Simulation summary

## CrN5Ti4 (space group I4/m, no. 87), double counting: fixed, bands: r2scan, kelvin: 600
r²SCAN+DMFT at 600 K with a fixed double counting, paramagnetic, with an assumed rate for phonons results
remark: with mostly assumed scattering
DMFT-calculated dc resistivity in the PM phase at 600 K: 75 micro-ohm cm

## MgMn2(PO4)2 (space group P21/c), (100) surface
r²SCAN+U results
surface energy γ: 0.55 J m-2

## BiRhS (space group P213, no. 198)
r²SCAN+rVV10 results
compression modulus: 125 GPa

## Co2Er3Ge4 (space group C2/m, no. 12), (20-3) slab
r2SCAN meta-GGA results
surface energy γ: 1.24 J m-2

## Ge3Ta5 (space group I4/mcm, no. 140), (112) slab
r2SCAN meta-GGA results
electron work function: 3.92 eV

## AlCaLaO4 (space group I4mm, no. 107)
r²SCAN with the gap of HSE06, with independent particles results
largest principal static electronic refractive index n(0): 1.95
single-oscillator energy E0: 10.7 eV

## CuGd3O6 (space group Amm2, no. 38)
r²SCAN+U results
compression modulus: 137 GPa

## USn3 (space group Pm-3m), (100) surface
r2SCAN meta-GGA results
surface energy γ: 0.84 J m-2

## CaO6Si2V (space group C2/c, no. 15)
r²SCAN+U+rVV10 results
D_calc: 3.61 g/cm³
energy above the convex hull of competing phases: -15 meV/atom

## LuO6TaTi (space group P21/c, no. 14)
r²SCANh results
magnetization M: 0.00 μ_B/atom

## B2O6SrTi (space group R-3, no. 148)
r2SCAN meta-GGA results
compression modulus: 120 GPa

## CdNa2S4Sn (space group I-4, no. 82)
Boltzmann equation in the hybrid HSE06 results
relative weight of the Wigner coherence term in κ_lat at 300 K (BTE with the HSE06 hybrid functional): 5.52 %
anisotropy factor κ_lat(max)/κ_lat(min) at T = 300 K from the BTE with the HSE06 hybrid functional: 1.06
phonon thermal conductivity κph in the direction where it is lowest, from the Boltzmann equation with HSE06 at 300 K: 2.37 W m-1 K-1
phonon ⟨Γ/ω⟩ at 300 K (HSE06, BTE): 3.08 %
directionally averaged HSE06 κL at 300 K: 2.42 W m-1 K-1

## Cu2GeHgS3Se (space group Cm, no. 8)
r²SCAN with independent particles and HSE06's gap, at long wavelengths results
Δn(ω→0) in the IPA: 0.122
long-wavelength refractive index (IPA): 3.05

## ZnGeAsP (space group I212121)
Boltzmann equation in r²SCAN results
Wigner coherence term as a fraction of the total lattice thermal conductivity at 300 K (r2SCAN, Boltzmann transport): 0.00 %
ratio of κL in the most conductive direction to that in the least conductive at 300 K (Boltzmann transport, r²SCAN): 1.05
smallest principal value of the lattice thermal conductivity tensor at 300 K from the Boltzmann transport equation with r²SCAN: 22.04 W m-1 K-1
mean ratio of phonon line width to phonon frequency at 300 K (DFT-BTE, r2SCAN): 0.70 %
κl,avg at T = 300 K (r²SCAN): 22.5 W m-1 K-1

## AuSe4S2Br2 (space group P-1), (10-1) surface
r²SCAN+rVV10 results
electron work function: 5.23 eV

## CdO3Zn2 (space group Cc, no. 9)
B3LYP results
V/N: 13.6 A^3/atom